Relaxed structures from a DFT study of an adlayer of Cp on Al/Cu-terminated η2-CuAl(001) (axes b < c < a)

They can include metastable forms and reference structures, such as a clean host or a free molecule. Learned potentials proposed many of the starting structures, and made any amorphous part.

A slab (Al72C10Cu66H10), relaxed in rev-vdW-DF2 with the first 96 atoms held:
158
Lattice="12.7364 0 0 -3.9308 11.6078 0 0 0 30" pbc="T T F"
Al 2.988 1.012 6
Al 9.356 1.012 6
Cu 0.957 2.48 6.026
Cu 7.325 2.48 6.026
Al 1.677 4.881 6
Al 8.045 4.881 6
Cu -0.354 6.35 6.026
Cu 6.015 6.35 6.026
Al 0.367 8.75 6
Al 6.735 8.75 6
Cu -1.664 10.219 6.026
Cu 4.704 10.219 6.026
Al 0.236 0.08 6.053
Al 6.604 0.08 6.053
Al -1.074 3.949 6.053
Al 5.294 3.949 6.053
Al -2.385 7.819 6.053
Al 3.984 7.819 6.053
Cu 3.058 3.192 7.314
Cu 9.426 3.192 7.314
Cu 1.748 7.061 7.314
Cu 8.116 7.061 7.314
Cu 0.438 10.931 7.314
Cu 6.806 10.931 7.314
Cu 5.284 1.789 7.399
Cu 11.652 1.789 7.399
Cu 3.973 5.659 7.399
Cu 10.341 5.659 7.399
Cu 2.663 9.528 7.399
Cu 9.031 9.528 7.399
Al 0.909 2.464 8.638
Al 7.277 2.464 8.638
Al -0.401 6.334 8.638
Al 5.967 6.334 8.638
Al -1.711 10.203 8.638
Al 4.657 10.203 8.638
Al 3.487 1.181 8.86
Al 9.855 1.181 8.86
Al 2.177 5.05 8.86
Al 8.545 5.05 8.86
Al 0.866 8.919 8.86
Al 7.235 8.919 8.86
Al 4.754 3.767 9.083
Al 11.123 3.767 9.083
Al 3.444 7.636 9.083
Al 9.812 7.636 9.083
Al 2.134 11.505 9.083
Al 8.502 11.505 9.083
Cu 1.69 0.572 10.321
Cu 8.059 0.572 10.321
Cu 0.38 4.442 10.321
Cu 6.748 4.442 10.321
Cu -0.93 8.311 10.321
Cu 5.438 8.311 10.321
Cu 2.605 3.039 10.406
Cu 8.974 3.039 10.406
Cu 1.295 6.908 10.406
Cu 7.663 6.908 10.406
Cu -0.015 10.777 10.406
Cu 6.353 10.777 10.406
Al 3.986 1.35 11.72
Al 10.354 1.35 11.72
Al 0.37 2.282 11.668
Al 6.738 2.282 11.668
Cu 4.707 3.75 11.694
Cu 11.075 3.75 11.694
Al 2.676 5.219 11.72
Al 9.044 5.219 11.72
Al -0.941 6.151 11.668
Al 5.427 6.151 11.668
Cu 3.397 7.62 11.694
Cu 9.765 7.62 11.694
Al 1.366 9.088 11.72
Al 7.734 9.088 11.72
Al -2.251 10.02 11.668
Al 4.117 10.02 11.668
Cu 2.086 11.489 11.694
Cu 8.455 11.489 11.694
Cu 1.75 0.593 12.982
Cu 8.119 0.593 12.982
Cu 0.44 4.462 12.982
Cu 6.808 4.462 12.982
Cu -0.87 8.331 12.982
Cu 5.498 8.331 12.982
Cu 2.666 3.059 13.067
Cu 9.034 3.059 13.067
Cu 1.355 6.928 13.067
Cu 7.723 6.928 13.067
Cu 0.045 10.798 13.067
Cu 6.413 10.798 13.067
Al 4.659 3.734 14.305
Al 11.028 3.734 14.305
Al 3.349 7.604 14.305
Al 9.717 7.604 14.305
Al 2.039 11.473 14.305
Al 8.407 11.473 14.305
Al 0.855 2.426 14.541
Al 7.221 2.426 14.539
Al -1.775 10.172 14.549
Al 4.593 10.172 14.549
Al -0.43 6.345 14.573
Al 5.942 6.346 14.576
Al 2.154 5.025 14.699
Al 8.523 5.022 14.703
Al 3.434 1.156 14.778
Al 9.802 1.157 14.775
Al 0.799 8.923 14.779
Al 7.168 8.926 14.777
Cu 4.138 5.695 16.014
Cu 10.507 5.692 16.022
Cu 5.433 1.871 16.087
Cu 11.801 1.87 16.084
Cu -0.039 4.295 16.064
Cu 6.33 4.297 16.067
Cu 2.814 9.575 16.081
Cu 9.184 9.575 16.082
Cu 1.229 0.427 16.187
Cu 7.596 0.425 16.184
Cu -1.405 8.119 16.221
Cu 4.965 8.119 16.218
Al 2.646 7.343 17.124
Al 9.01 7.341 17.124
Al 1.366 11.25 17.147
Al 7.736 11.248 17.146
Cu 2.057 4.984 17.172
Cu 8.424 4.983 17.18
Cu 3.352 1.188 17.299
Cu 9.72 1.18 17.293
Al 7.751 2.648 17.293
Al 1.375 2.65 17.303
Cu 0.693 8.82 17.301
Cu 7.061 8.819 17.298
Al -1.271 10.36 17.309
Al 5.096 10.356 17.309
Al 4.212 3.624 17.448
Al 10.582 3.618 17.455
Al -0.062 6.359 17.486
Al 6.296 6.358 17.5
C 11.184 4.218 19.498
C 4.796 4.312 19.501
C -0.935 5.542 19.596
C 5.457 5.618 19.574
H 3.731 4.217 19.738
H -1.503 6.472 19.678
H 4.913 6.56 19.68
H 10.133 4.084 19.779
C -0.542 3.28 19.898
C 5.763 3.348 19.925
H -0.689 2.202 19.968
H 5.58 2.277 20.005
C 0.393 5.357 20.033
C 6.775 5.389 20.039
C 0.642 3.967 20.17
C 6.973 3.999 20.197
H 1.111 6.153 20.227
H 7.519 6.163 20.226
H 1.587 3.515 20.467
H 7.899 3.516 20.504

A slab (Al72C10Cu66H10), relaxed in rev-vdW-DF2 with the first 96 atoms held:
158
Lattice="12.7364 0 0 -3.9308 11.6078 0 0 0 30" pbc="T T F"
Al 2.988 1.012 6
Al 9.356 1.012 6
Cu 0.957 2.48 6.026
Cu 7.325 2.48 6.026
Al 1.677 4.881 6
Al 8.045 4.881 6
Cu -0.354 6.35 6.026
Cu 6.015 6.35 6.026
Al 0.367 8.75 6
Al 6.735 8.75 6
Cu -1.664 10.219 6.026
Cu 4.704 10.219 6.026
Al 0.236 0.08 6.053
Al 6.604 0.08 6.053
Al -1.074 3.949 6.053
Al 5.294 3.949 6.053
Al -2.385 7.819 6.053
Al 3.984 7.819 6.053
Cu 3.058 3.192 7.314
Cu 9.426 3.192 7.314
Cu 1.748 7.061 7.314
Cu 8.116 7.061 7.314
Cu 0.438 10.931 7.314
Cu 6.806 10.931 7.314
Cu 5.284 1.789 7.399
Cu 11.652 1.789 7.399
Cu 3.973 5.659 7.399
Cu 10.341 5.659 7.399
Cu 2.663 9.528 7.399
Cu 9.031 9.528 7.399
Al 0.909 2.464 8.638
Al 7.277 2.464 8.638
Al -0.401 6.334 8.638
Al 5.967 6.334 8.638
Al -1.711 10.203 8.638
Al 4.657 10.203 8.638
Al 3.487 1.181 8.86
Al 9.855 1.181 8.86
Al 2.177 5.05 8.86
Al 8.545 5.05 8.86
Al 0.866 8.919 8.86
Al 7.235 8.919 8.86
Al 4.754 3.767 9.083
Al 11.123 3.767 9.083
Al 3.444 7.636 9.083
Al 9.812 7.636 9.083
Al 2.134 11.505 9.083
Al 8.502 11.505 9.083
Cu 1.69 0.572 10.321
Cu 8.059 0.572 10.321
Cu 0.38 4.442 10.321
Cu 6.748 4.442 10.321
Cu -0.93 8.311 10.321
Cu 5.438 8.311 10.321
Cu 2.605 3.039 10.406
Cu 8.974 3.039 10.406
Cu 1.295 6.908 10.406
Cu 7.663 6.908 10.406
Cu -0.015 10.777 10.406
Cu 6.353 10.777 10.406
Al 3.986 1.35 11.72
Al 10.354 1.35 11.72
Al 0.37 2.282 11.668
Al 6.738 2.282 11.668
Cu 4.707 3.75 11.694
Cu 11.075 3.75 11.694
Al 2.676 5.219 11.72
Al 9.044 5.219 11.72
Al -0.941 6.151 11.668
Al 5.427 6.151 11.668
Cu 3.397 7.62 11.694
Cu 9.765 7.62 11.694
Al 1.366 9.088 11.72
Al 7.734 9.088 11.72
Al -2.251 10.02 11.668
Al 4.117 10.02 11.668
Cu 2.086 11.489 11.694
Cu 8.455 11.489 11.694
Cu 1.75 0.593 12.982
Cu 8.119 0.593 12.982
Cu 0.44 4.462 12.982
Cu 6.808 4.462 12.982
Cu -0.87 8.331 12.982
Cu 5.498 8.331 12.982
Cu 2.666 3.059 13.067
Cu 9.034 3.059 13.067
Cu 1.355 6.928 13.067
Cu 7.723 6.928 13.067
Cu 0.045 10.798 13.067
Cu 6.413 10.798 13.067
Al 4.659 3.734 14.305
Al 11.028 3.734 14.305
Al 3.349 7.604 14.305
Al 9.717 7.604 14.305
Al 2.039 11.473 14.305
Al 8.407 11.473 14.305
Al 0.85 2.443 14.544
Al 7.246 2.495 14.588
Al -0.41 6.298 14.592
Al 5.894 6.304 14.553
Al -1.73 10.231 14.601
Al 4.664 10.166 14.584
Al 9.849 1.18 14.704
Al 0.858 8.914 14.682
Al 3.425 1.192 14.753
Al 2.131 5 14.775
Al 8.472 5.066 14.761
Al 7.189 8.86 14.762
Cu 7.674 0.443 15.982
Cu 5.439 1.801 16.023
Cu 10.467 5.741 16.021
Cu -1.321 8.184 15.988
Cu 9.18 9.534 16.02
Cu 2.827 9.616 16.005
Cu 11.835 1.847 16.065
Cu 4.12 5.707 16.09
Cu 1.218 0.368 16.212
Cu -0.115 4.309 16.214
Cu 6.272 4.259 16.212
Cu 4.954 8.157 16.207
Al 3.968 3.45 17.118
Al 10.314 3.514 17.121
Al 2.598 7.397 17.112
Cu 0.724 8.997 17.14
Al 7.708 11.205 17.122
Cu 3.375 0.989 17.244
Cu 9.723 1.131 17.183
Al 1.354 2.584 17.303
Cu 1.978 5.022 17.286
Cu 8.394 4.977 17.265
Al 6.485 6.504 17.287
Cu 7.073 8.876 17.269
Al 7.559 2.488 17.53
Al -0.156 6.537 17.531
Al 9.28 7.452 17.511
Al 4.899 10.346 17.527
Al 1.642 11.337 17.531
Al -1.433 10.211 17.565
C -2.4 7.799 19.248
C 6.657 0.084 19.256
C 7.14 1.522 19.411
C -1.123 6.981 19.411
C -1.947 9.241 19.432
C 3.984 10.843 19.411
H -1.236 5.965 19.817
H -2.684 9.946 19.843
H 6.436 2.232 19.867
H 3.857 9.849 19.864
C 8.928 0.127 19.972
C 8.489 1.429 19.97
H 9.604 7.522 20.035
C -0.155 7.877 20.038
C -0.626 9.167 20.051
H 1.997 11.446 20.055
H 9.083 2.286 20.294
H 5.99 11.415 20.296
H 0.835 7.572 20.384
H -0.065 10.032 20.411

A slab (Al72C10Cu66H10), relaxed in rev-vdW-DF2 with the first 96 atoms held:
158
Lattice="12.7364 0 0 -3.9308 11.6078 0 0 0 30" pbc="T T F"
Al 2.988 1.012 6
Al 9.356 1.012 6
Cu 0.957 2.48 6.026
Cu 7.325 2.48 6.026
Al 1.677 4.881 6
Al 8.045 4.881 6
Cu -0.354 6.35 6.026
Cu 6.015 6.35 6.026
Al 0.367 8.75 6
Al 6.735 8.75 6
Cu -1.664 10.219 6.026
Cu 4.704 10.219 6.026
Al 0.236 0.08 6.053
Al 6.604 0.08 6.053
Al -1.074 3.949 6.053
Al 5.294 3.949 6.053
Al -2.385 7.819 6.053
Al 3.984 7.819 6.053
Cu 3.058 3.192 7.314
Cu 9.426 3.192 7.314
Cu 1.748 7.061 7.314
Cu 8.116 7.061 7.314
Cu 0.438 10.931 7.314
Cu 6.806 10.931 7.314
Cu 5.284 1.789 7.399
Cu 11.652 1.789 7.399
Cu 3.973 5.659 7.399
Cu 10.341 5.659 7.399
Cu 2.663 9.528 7.399
Cu 9.031 9.528 7.399
Al 0.909 2.464 8.638
Al 7.277 2.464 8.638
Al -0.401 6.334 8.638
Al 5.967 6.334 8.638
Al -1.711 10.203 8.638
Al 4.657 10.203 8.638
Al 3.487 1.181 8.86
Al 9.855 1.181 8.86
Al 2.177 5.05 8.86
Al 8.545 5.05 8.86
Al 0.866 8.919 8.86
Al 7.235 8.919 8.86
Al 4.754 3.767 9.083
Al 11.123 3.767 9.083
Al 3.444 7.636 9.083
Al 9.812 7.636 9.083
Al 2.134 11.505 9.083
Al 8.502 11.505 9.083
Cu 1.69 0.572 10.321
Cu 8.059 0.572 10.321
Cu 0.38 4.442 10.321
Cu 6.748 4.442 10.321
Cu -0.93 8.311 10.321
Cu 5.438 8.311 10.321
Cu 2.605 3.039 10.406
Cu 8.974 3.039 10.406
Cu 1.295 6.908 10.406
Cu 7.663 6.908 10.406
Cu -0.015 10.777 10.406
Cu 6.353 10.777 10.406
Al 3.986 1.35 11.72
Al 10.354 1.35 11.72
Al 0.37 2.282 11.668
Al 6.738 2.282 11.668
Cu 4.707 3.75 11.694
Cu 11.075 3.75 11.694
Al 2.676 5.219 11.72
Al 9.044 5.219 11.72
Al -0.941 6.151 11.668
Al 5.427 6.151 11.668
Cu 3.397 7.62 11.694
Cu 9.765 7.62 11.694
Al 1.366 9.088 11.72
Al 7.734 9.088 11.72
Al -2.251 10.02 11.668
Al 4.117 10.02 11.668
Cu 2.086 11.489 11.694
Cu 8.455 11.489 11.694
Cu 1.75 0.593 12.982
Cu 8.119 0.593 12.982
Cu 0.44 4.462 12.982
Cu 6.808 4.462 12.982
Cu -0.87 8.331 12.982
Cu 5.498 8.331 12.982
Cu 2.666 3.059 13.067
Cu 9.034 3.059 13.067
Cu 1.355 6.928 13.067
Cu 7.723 6.928 13.067
Cu 0.045 10.798 13.067
Cu 6.413 10.798 13.067
Al 4.659 3.734 14.305
Al 11.028 3.734 14.305
Al 3.349 7.604 14.305
Al 9.717 7.604 14.305
Al 2.039 11.473 14.305
Al 8.407 11.473 14.305
Al 0.844 2.428 14.532
Al 7.292 2.432 14.616
Al -0.418 6.348 14.586
Al 5.955 6.364 14.599
Al -1.777 10.171 14.551
Al 4.589 10.183 14.554
Al 2.155 5.016 14.708
Al 8.542 5.048 14.676
Al 9.818 1.129 14.767
Al 3.419 1.16 14.761
Al 0.802 8.933 14.766
Al 7.165 8.937 14.773
Cu 5.408 1.866 16.019
Cu 6.357 4.301 15.983
Cu 4.145 5.68 16.011
Cu 10.528 5.695 16.031
Cu 11.8 1.867 16.083
Cu -0.049 4.301 16.093
Cu 2.812 9.581 16.078
Cu 9.176 9.576 16.078
Cu 1.212 0.419 16.18
Cu 7.567 0.447 16.213
Cu -1.413 8.113 16.229
Cu 4.956 8.122 16.212
Cu 8.446 4.916 17.125
Al 2.656 7.34 17.127
Al 8.96 7.316 17.087
Al 1.363 11.263 17.141
Al 7.689 11.256 17.128
Cu 2.079 4.976 17.182
Cu 3.342 1.16 17.269
Cu 9.647 1.241 17.266
Al 1.392 2.646 17.279
Cu 0.699 8.831 17.274
Cu 7.045 8.825 17.284
Al -1.283 10.345 17.313
Al 5.071 10.371 17.318
Al 10.543 3.581 17.425
Al 4.237 3.591 17.507
Al -0.053 6.377 17.54
Al 7.498 2.631 17.595
Al 6.266 6.32 17.558
C 5.263 3.953 19.237
C 6.518 3.091 19.431
C 5.765 5.395 19.405
C -1.647 5.084 19.634
H 10.089 5.507 19.575
C -0.421 5.838 19.661
C 11.401 3.719 19.757
H 5.037 6.103 19.831
H 6.345 2.098 19.872
H 10.684 2.912 19.916
C 0.632 4.881 19.944
C 0.088 3.608 19.959
H 4.535 3.723 20.044
H -0.39 6.88 19.994
C 7.478 3.97 20.117
H 1.682 5.133 20.094
C 7.055 5.269 20.101
H 0.624 2.678 20.151
H 8.429 3.631 20.534
H 7.621 6.117 20.494

A slab (Al72C15Cu66H15), relaxed in rev-vdW-DF2 with the first 96 atoms held:
168
Lattice="12.7364 0 0 -3.9308 11.6078 0 0 0 30" pbc="T T F"
Al 2.988 1.012 6
Al 9.356 1.012 6
Cu 0.957 2.48 6.026
Cu 7.325 2.48 6.026
Al 1.677 4.881 6
Al 8.045 4.881 6
Cu -0.354 6.35 6.026
Cu 6.015 6.35 6.026
Al 0.367 8.75 6
Al 6.735 8.75 6
Cu -1.664 10.219 6.026
Cu 4.704 10.219 6.026
Al 0.236 0.08 6.053
Al 6.604 0.08 6.053
Al -1.074 3.949 6.053
Al 5.294 3.949 6.053
Al -2.385 7.819 6.053
Al 3.984 7.819 6.053
Cu 3.058 3.192 7.314
Cu 9.426 3.192 7.314
Cu 1.748 7.061 7.314
Cu 8.116 7.061 7.314
Cu 0.438 10.931 7.314
Cu 6.806 10.931 7.314
Cu 5.284 1.789 7.399
Cu 11.652 1.789 7.399
Cu 3.973 5.659 7.399
Cu 10.341 5.659 7.399
Cu 2.663 9.528 7.399
Cu 9.031 9.528 7.399
Al 0.909 2.464 8.638
Al 7.277 2.464 8.638
Al -0.401 6.334 8.638
Al 5.967 6.334 8.638
Al -1.711 10.203 8.638
Al 4.657 10.203 8.638
Al 3.487 1.181 8.86
Al 9.855 1.181 8.86
Al 2.177 5.05 8.86
Al 8.545 5.05 8.86
Al 0.866 8.919 8.86
Al 7.235 8.919 8.86
Al 4.754 3.767 9.083
Al 11.123 3.767 9.083
Al 3.444 7.636 9.083
Al 9.812 7.636 9.083
Al 2.134 11.505 9.083
Al 8.502 11.505 9.083
Cu 1.69 0.572 10.321
Cu 8.059 0.572 10.321
Cu 0.38 4.442 10.321
Cu 6.748 4.442 10.321
Cu -0.93 8.311 10.321
Cu 5.438 8.311 10.321
Cu 2.605 3.039 10.406
Cu 8.974 3.039 10.406
Cu 1.295 6.908 10.406
Cu 7.663 6.908 10.406
Cu -0.015 10.777 10.406
Cu 6.353 10.777 10.406
Al 3.986 1.35 11.72
Al 10.354 1.35 11.72
Al 0.37 2.282 11.668
Al 6.738 2.282 11.668
Cu 4.707 3.75 11.694
Cu 11.075 3.75 11.694
Al 2.676 5.219 11.72
Al 9.044 5.219 11.72
Al -0.941 6.151 11.668
Al 5.427 6.151 11.668
Cu 3.397 7.62 11.694
Cu 9.765 7.62 11.694
Al 1.366 9.088 11.72
Al 7.734 9.088 11.72
Al -2.251 10.02 11.668
Al 4.117 10.02 11.668
Cu 2.086 11.489 11.694
Cu 8.455 11.489 11.694
Cu 1.75 0.593 12.982
Cu 8.119 0.593 12.982
Cu 0.44 4.462 12.982
Cu 6.808 4.462 12.982
Cu -0.87 8.331 12.982
Cu 5.498 8.331 12.982
Cu 2.666 3.059 13.067
Cu 9.034 3.059 13.067
Cu 1.355 6.928 13.067
Cu 7.723 6.928 13.067
Cu 0.045 10.798 13.067
Cu 6.413 10.798 13.067
Al 4.659 3.734 14.305
Al 11.028 3.734 14.305
Al 3.349 7.604 14.305
Al 9.717 7.604 14.305
Al 2.039 11.473 14.305
Al 8.407 11.473 14.305
Al 0.912 2.42 14.597
Al 7.263 2.427 14.592
Al -0.419 6.369 14.584
Al 5.955 6.366 14.583
Al -1.795 10.181 14.55
Al 4.616 10.186 14.582
Al 9.816 1.16 14.73
Al 2.171 5.042 14.685
Al 8.541 5.04 14.689
Al 3.447 1.128 14.76
Al 0.795 8.945 14.756
Al 7.186 8.919 14.753
Cu 11.786 1.865 16.022
Cu 0.009 4.303 15.983
Cu 6.368 4.305 15.984
Cu 4.168 5.68 16.004
Cu 10.528 5.691 16.013
Cu 2.79 9.605 16.049
Cu 5.43 1.825 16.06
Cu 9.16 9.6 16.091
Cu 1.193 0.44 16.222
Cu 7.591 0.426 16.152
Cu -1.434 8.132 16.228
Cu 4.946 8.139 16.188
Cu 2.121 4.923 17.148
Al 2.651 7.329 17.087
Al 8.959 7.329 17.094
Al 7.588 11.261 17.116
Cu 9.634 1.267 17.216
Cu 8.476 4.918 17.153
Cu 0.703 8.806 17.24
Al -1.192 10.412 17.249
Cu 3.321 1.235 17.258
Cu 7.018 8.844 17.258
Al 1.185 2.63 17.542
Al 7.499 2.625 17.541
Al 4.27 3.589 17.529
Al 10.621 3.587 17.51
Al -0.069 6.33 17.506
Al 6.265 6.351 17.518
Al 4.903 10.315 17.503
Al 1.512 11.287 17.459
C -1.058 3.966 19.253
C 5.317 3.998 19.263
C 0.183 3.113 19.433
C 6.569 3.14 19.43
C -0.562 5.392 19.418
C 5.817 5.435 19.402
H 7.964 0.547 19.704
C 4.152 9.933 19.743
C 2.106 10.999 19.654
C 3.521 11.195 19.693
H 0.047 2.096 19.828
H -1.275 6.132 19.807
H 5.117 6.155 19.85
C 1.889 9.576 19.836
H 6.421 2.165 19.911
C 3.117 8.937 19.861
H 0.912 9.102 19.938
H 5.318 0.157 19.962
H 10.926 3.726 20.032
C 1.188 3.982 20.027
C 7.586 4.029 19.995
C 0.76 5.29 20.021
C 7.157 5.333 19.984
H 3.287 7.866 19.979
H 5.206 9.771 19.983
H 4.589 3.769 20.068
H 8.572 3.702 20.333
H 7.756 6.188 20.306
H 2.17 3.649 20.372
H 1.354 6.141 20.361

A slab (Al72C15Cu66H15), relaxed in rev-vdW-DF2 with the first 96 atoms held:
168
Lattice="12.7364 0 0 -3.9308 11.6078 0 0 0 30" pbc="T T F"
Al 2.988 1.012 6
Al 9.356 1.012 6
Cu 0.957 2.48 6.026
Cu 7.325 2.48 6.026
Al 1.677 4.881 6
Al 8.045 4.881 6
Cu -0.354 6.35 6.026
Cu 6.015 6.35 6.026
Al 0.367 8.75 6
Al 6.735 8.75 6
Cu -1.664 10.219 6.026
Cu 4.704 10.219 6.026
Al 0.236 0.08 6.053
Al 6.604 0.08 6.053
Al -1.074 3.949 6.053
Al 5.294 3.949 6.053
Al -2.385 7.819 6.053
Al 3.984 7.819 6.053
Cu 3.058 3.192 7.314
Cu 9.426 3.192 7.314
Cu 1.748 7.061 7.314
Cu 8.116 7.061 7.314
Cu 0.438 10.931 7.314
Cu 6.806 10.931 7.314
Cu 5.284 1.789 7.399
Cu 11.652 1.789 7.399
Cu 3.973 5.659 7.399
Cu 10.341 5.659 7.399
Cu 2.663 9.528 7.399
Cu 9.031 9.528 7.399
Al 0.909 2.464 8.638
Al 7.277 2.464 8.638
Al -0.401 6.334 8.638
Al 5.967 6.334 8.638
Al -1.711 10.203 8.638
Al 4.657 10.203 8.638
Al 3.487 1.181 8.86
Al 9.855 1.181 8.86
Al 2.177 5.05 8.86
Al 8.545 5.05 8.86
Al 0.866 8.919 8.86
Al 7.235 8.919 8.86
Al 4.754 3.767 9.083
Al 11.123 3.767 9.083
Al 3.444 7.636 9.083
Al 9.812 7.636 9.083
Al 2.134 11.505 9.083
Al 8.502 11.505 9.083
Cu 1.69 0.572 10.321
Cu 8.059 0.572 10.321
Cu 0.38 4.442 10.321
Cu 6.748 4.442 10.321
Cu -0.93 8.311 10.321
Cu 5.438 8.311 10.321
Cu 2.605 3.039 10.406
Cu 8.974 3.039 10.406
Cu 1.295 6.908 10.406
Cu 7.663 6.908 10.406
Cu -0.015 10.777 10.406
Cu 6.353 10.777 10.406
Al 3.986 1.35 11.72
Al 10.354 1.35 11.72
Al 0.37 2.282 11.668
Al 6.738 2.282 11.668
Cu 4.707 3.75 11.694
Cu 11.075 3.75 11.694
Al 2.676 5.219 11.72
Al 9.044 5.219 11.72
Al -0.941 6.151 11.668
Al 5.427 6.151 11.668
Cu 3.397 7.62 11.694
Cu 9.765 7.62 11.694
Al 1.366 9.088 11.72
Al 7.734 9.088 11.72
Al -2.251 10.02 11.668
Al 4.117 10.02 11.668
Cu 2.086 11.489 11.694
Cu 8.455 11.489 11.694
Cu 1.75 0.593 12.982
Cu 8.119 0.593 12.982
Cu 0.44 4.462 12.982
Cu 6.808 4.462 12.982
Cu -0.87 8.331 12.982
Cu 5.498 8.331 12.982
Cu 2.666 3.059 13.067
Cu 9.034 3.059 13.067
Cu 1.355 6.928 13.067
Cu 7.723 6.928 13.067
Cu 0.045 10.798 13.067
Cu 6.413 10.798 13.067
Al 4.659 3.734 14.305
Al 11.028 3.734 14.305
Al 3.349 7.604 14.305
Al 9.717 7.604 14.305
Al 2.039 11.473 14.305
Al 8.407 11.473 14.305
Al 0.859 2.424 14.541
Al 7.194 2.429 14.521
Al -1.778 10.172 14.547
Al -0.437 6.344 14.567
Al 5.951 6.346 14.591
Al 4.632 10.174 14.586
Al 2.155 5.028 14.707
Al 8.519 5.013 14.711
Al 7.194 8.908 14.749
Al 3.446 1.156 14.772
Al 9.804 1.192 14.75
Al 0.803 8.928 14.754
Cu 4.152 5.681 16.038
Cu 10.507 5.69 16.03
Cu 7.628 0.407 16.124
Cu 5.462 1.815 16.12
Cu 11.807 1.861 16.078
Cu -0.032 4.29 16.064
Cu 6.31 4.301 16.102
Cu 2.798 9.605 16.053
Cu 9.177 9.588 16.079
Cu 1.232 0.421 16.182
Cu -1.421 8.12 16.221
Cu 4.961 8.13 16.2
Al 2.666 7.362 17.086
Al 8.982 7.355 17.111
Al 7.671 11.229 17.146
Al 7.779 2.638 17.223
Cu 2.066 4.98 17.185
Cu 8.422 4.989 17.184
Cu 0.703 8.812 17.249
Cu 3.382 1.144 17.285
Cu 9.721 1.16 17.254
Al 1.4 2.636 17.297
Cu 7.032 8.848 17.256
Al -1.202 10.374 17.263
Al 4.2 3.564 17.424
Al 10.588 3.6 17.464
Al -0.039 6.368 17.45
Al 6.288 6.394 17.547
Al 4.922 10.297 17.527
Al 1.539 11.252 17.466
C 11.198 4.111 19.502
H 3.62 5.58 19.55
H 7.842 0.703 19.633
C 4.614 5.146 19.643
C -1.084 5.493 19.617
H -1.743 6.362 19.613
C 5.846 5.879 19.692
C 4.206 10.103 19.716
C 2.086 11.016 19.71
C 3.471 11.318 19.682
C 4.9 3.772 19.764
H 10.184 3.847 19.834
H 4.161 2.987 19.937
C -0.41 3.296 19.89
C 3.246 9.038 19.91
C 1.977 9.585 19.917
H 5.24 0.133 19.968
H -0.429 2.208 19.966
C 6.317 3.645 20.009
C 6.879 4.907 20
C 0.26 5.476 20.019
H 5.893 6.927 20.002
H 3.497 7.986 20.042
H 1.039 9.044 20.044
H 5.262 10.041 19.992
H 6.837 2.709 20.204
C 0.678 4.119 20.159
H 7.929 5.147 20.162
H 0.873 6.353 20.225
H 1.676 3.792 20.445
